Simulation summary

Task: estimate the r²SCANh result for Fe9Mg3O16 (space group P2, monoclinic).
Answer: r²SCANh bandgap Eg 0.55 eV and ΔEg (smallest vertical gap minus band gap, r²SCANh) 0.14 eV

Q: What does r²SCANh give for alpha-quartz-type FePO4?
A: The r²SCANh bandgap Eg is 3.68 eV and the ΔEg (smallest vertical gap minus band gap, r²SCANh) is 0.00 eV.

Q: What does r²SCANh give for NiGe(BO3)2 (space group R-3)?
A: The r²SCANh bandgap Eg is 5.09 eV and the ΔEg (smallest vertical gap minus band gap, r²SCANh) is 0.02 eV.

Q: What does r²SCANh give for szomolnokite (FeSO4·H2O) (space group C2/c, monoclinic)?
A: The r²SCANh bandgap Eg is 3.12 eV and the ΔEg (smallest vertical gap minus band gap, r²SCANh) is 0.00 eV.

Q: What does r²SCANh give for VAlBO4 (space group Pnma, orthorhombic)?
A: The r²SCANh bandgap Eg is 3.97 eV and the ΔEg (smallest vertical gap minus band gap, r²SCANh) is 0.13 eV.

Q: What does r²SCANh give for Mn2LiO3 (space group P-1, triclinic)?
A: The r²SCANh bandgap Eg is 1.30 eV and the ΔEg (smallest vertical gap minus band gap, r²SCANh) is 0.08 eV.

Q: What does r²SCANh give for Mg2V3S5 (space group C2/m)?
A: The r²SCANh bandgap Eg is 2.85 eV and the ΔEg (smallest vertical gap minus band gap, r²SCANh) is 0.11 eV.

Task: estimate the r²SCANh result for RuCrSr2O6 (space group R-3, rhombohedral).
Answer: r²SCANh bandgap Eg 1.65 eV and ΔEg (smallest vertical gap minus band gap, r²SCANh) 0.17 eV